Computed values

Ge2N2O [No. 36] | PBEsol (remark: doubtful: it includes the strain energy of another functional's geometry) | E_form: -0.60 eV/atom
CCaO3 [No. 62], (001)-plane biaxial strain: +0.8% | r2SCAN | electron band mass: 1.34 m₀
Ta3SbO10 [P4mm], at 9 GPa | PBEsol | ΔV/V: -6.244 %
AuCs2CuO2 [No. 12] | r2SCAN | computed E_g (direct): 1.395 eV
2H-WS2 [P63/mmc] | GFN1-xTB (tight binding) (remark: doubtful: it relaxed to a cell whose proportions differ from the given one's by over 8%) | wavenumber of the lowest-lying optical phonon at the Brillouin zone centre (negative if imaginary): 23.55 1/cm
Ba3HfO9Zr2 [No. 123] | SevenNet-0+D3(BJ) (machine-learned potential) (remark: without LO-TO splitting) | highest-frequency Γ mode without LO–TO splitting: 735 1/cm
Al8CoCu3 [No. 5], (001)-plane biaxial strain: +1% | PBEsol | average volume per atom: 14.3 A^3/atom
CdO6Zn5 [No. 8], (010)-plane biaxial strain: -4.5% | PBE | lattice parameter a: 11.70 Å | lattice parameter b: 3.507 Å | lattice parameter c: 7.565 Å | density: 5.920 g/cc | mean nearest-neighbour distance: 1.993 Å | d_min(O–first shell): 1.955 Å
LiS3V [No. 161] | PET-MAD-S 1.6 (machine-learned potential) | wavenumber of the lowest-lying optical phonon at the Brillouin zone centre (negative if imaginary): 112.3 1/cm
CN3Ta2W2 [No. 156] | SCAN | density of states within about 0.2 eV of the Fermi energy: 0.237 states/eV per atom
MgCdZn2O4 [P4mm] | PBE+D3 | energy difference ΔE with respect to the P4/mmm ordered configuration: 1.501 meV atom⁻¹
YTaAg2Cu8 [R3m], -1% biaxial strain in the (0001) plane | r2SCAN | density of states within about 0.4 eV of the Fermi energy: 0.405 states/eV per atom | strain-induced change in total energy: 2.618 meV atom⁻¹ | mean biaxial stress (tension positive): -2.800 GPa